Computed values

compound & symmetry & case & method & theoretical E$_{gap}$ [eV] & expt. \\
\hline
tetragonal CuAg$_2$SbTe$_4$ & I$\bar{4}$2m & uniaxially strained by +1% along [100] & PBEsol & 0.00 & - \\
tetragonal Zn$_2$MgBeTe$_4$ & P$\bar{4}$2m & - & HSE06 & 2.58 & - \\
orthorhombic ordered Ta$_{1.5}$Nb$_{0.5}$Rh$_2$In & Amm2 & +1.6% (010) biaxial strain & WC & 0.00 & - \\
rhombohedral SnCuS$_3$ & R$\bar{3}$ & - & r2SCAN+SOC & 0.00 & - \\
trigonal ZnS & P3m1 & -1.5% (10$\bar{1}$0) biaxial strain & HSE06 & 3.37 & unstrained ZnS (β, F-43m): band gap 3.66 eV \\
tetragonal ScSr$_2$SbO$_6$ & I4/m & +0.8% (110) biaxial strain & LDA & 3.61 & - \\
tetragonal ordered Sn$_{0.25}$Si$_{0.75}$ & P$\bar{4}$m2 & at 0.5 GPa & r2SCAN & 0.38 & - \\
Pb3HfTi2O9 & P4mm & - & r2SCAN & 2.02 & - \\
tetragonal GaZnTiTa & I$\bar{4}$m2 & in the ZrTiZnGa lattice & HSE03+SOC & 0.00 & - \\
tetragonal Rb$_2$PoBr$_6$ & I4/m & - & HSE06 & 3.56 & - \\
PdAuIn2 & P-3m1 & -1.5% biaxial strain in the (0001) plane & TPSS & 0.00 & - \\
trigonal Pt$_9$NiMn$_2$ & P$\bar{3}$m1 & (0001) in-plane biaxial strain of +2.4%, no out-of-plane cell relaxation & AM05 & 0.00 & - \\